Computed values

Compound  Case  Functional  Remark  Solution energy E_sol (gas-phase reference, negative = bound) [eV]
ZrSiO₄ (amorphous)  one N2 molecule, at one cell's lowest site, centred 2.47 Å from the nearest atom of the undisturbed glass, closest contact N to O 2.62 Å  rev-vdW-DF2 on r²SCAN+rVV10 geometries  not checked against measurements; a learned potential made the glass  0.30